First-principles data

AuGa$_2$La$_3$ (space group P4/mmm) by GGA-PBEsol => bulk modulus B 62 GPa
AuMgPd$_2$ (space group P4/mmm) by GGA-PBEsol => bulk modulus B 148 GPa
Ga3AlP3Sb (space group R3m) by GGA-PBEsol => bulk modulus B 72 GPa
Al$_4$GaInTe$_6$ (space group Cm) by PET-OMAD-S+D3(BJ) (machine-learned potential) => bulk modulus B 30 GPa
Sc6Sn2SiTe3 (space group C2/m) by GGA-PBEsol (remark: doubtful: it relaxed to a cell whose proportions differ from the given one's by over 8%) => bulk modulus B 68 GPa
Sn3SiO8 (space group Immm) by GGA-PBEsol => bulk modulus B 205 GPa
GeSc$_2$ (space group P6$_3$/mmc) by SevenNet-l3i5 (machine-learned potential) => bulk modulus B 75 GPa
AgAuF$_6$ (space group R$\bar{3}$) by GGA-PBEsol => bulk modulus B 15 GPa
ordered Mg$_{0.25}$Cd$_{0.75}$Te$_{0.25}$S$_{0.75}$ (space group Cm) by PET-MAD-S 1.6 (machine-learned potential) => bulk modulus B 53 GPa
AlCd$_2$LiSe$_4$ (space group I$\bar{4}$) by SevenNet-l3i5 (machine-learned potential) => bulk modulus B 37 GPa
ordered Pd$_2$Ag$_2$Al$_{0.5}$Ga$_{0.5}$ (space group Cmmm) by r²SCAN => bulk modulus B 134 GPa
CaGaMgSr (space group F$\bar{4}$3m) by SevenNet-0 (machine-learned potential) => bulk modulus B 27 GPa
La$_5$PdSn$_2$ (space group I4/mmm) by GGA-PBEsol => bulk modulus B 55 GPa
CdGaIr$_2$ (space group P4/mmm) by MACE-MPA-0 (machine-learned potential) (remark: doubtful: it relaxed to a cell whose proportions differ from the given one's by over 8%) => bulk modulus B 167 GPa
CuRu (space group I4$_1$/amd) by GGA-PBEsol => bulk modulus B 252 GPa
Cd$_5$MgO$_7$Zn (space group Cm) by MACE-MPA-0 (machine-learned potential) => bulk modulus B 99 GPa
Al$_3$CN$_2$Ti$_6$ (space group C2/m) by HSE => bulk modulus B 161 GPa
MgTiRhTl (space group F-43m) by PET-OMAD-S+D3(BJ) (machine-learned potential) => bulk modulus B 139 GPa
AuBiTe2 (space group R-3m) by rev-vdW-DF2 => bulk modulus B 59 GPa
AsAuPb (space group P3m1) by PET-OMAD-S (machine-learned potential) => bulk modulus B 52 GPa
InZr$_3$ (space group P6$_3$/mmc) by PET-OMAD-S (machine-learned potential) => bulk modulus B 99 GPa
BrF$_2$IO$_2$Sn$_4$ (space group Cmm2) by GGA-PBEsol => bulk modulus B 40 GPa
VCo3Si4 (space group R3) by PET-OMat-S (machine-learned potential) => bulk modulus B 186 GPa
Br$_2$I$_2$MoO (space group C2/m) by vdW-DF-cx => bulk modulus B 28 GPa